According to DFT-PBEsol, Pb$_2$HfTiN$_4$ (No. 8) ((1,1) superlattice) has a hole mass (harmonic mean over directions) of 0.734 m_e, a shear modulus (Hill average) of 35.78 GPa, a Young's modulus (Hill average) of 93.69 GPa, a highest zone-centre vibration of the computed cell of 799.3 cm⁻¹, a Poisson's ratio (Hill average) of 0.309 and a longitudinal speed of sound in a polycrystal of 3.858 km/s.

At the DFT-PBEsol level, NiRuGeSi (No. 1) ((2,2) superlattice) (remark: doubtful: it includes the strain energy of another functional's geometry) shows an energy of formation of -0.47 eV per atom.

At the PBE+D3(BJ) level, a 2D form of TiTe$_2$ (two monolayers in the same orientation, tellurium above tellurium) shows a work function of 4.79 eV.

At the PET-MAD-S 1.6 (machine-learned potential) level, In4AsPSb2 (P222) (3 + 3 superlattice) shows a shear modulus (Hill average) of 22.95 GPa and a Young's modulus (Hill average) of 59.82 GPa.